Compound & Space group & Theory & Remark & Excess enthalpy over a mechanical mixture of P$\bar{4}$3m Li$_3$NbS$_4$ and P$\bar{4}$3m Ag$_3$NbS$_4$ [meV per atom] \\
\hline
AgLi$_2$NbS$_4$ & #111 & SCAN & doubtful: the cell and its end members may not have kept one structure & -9.043 \\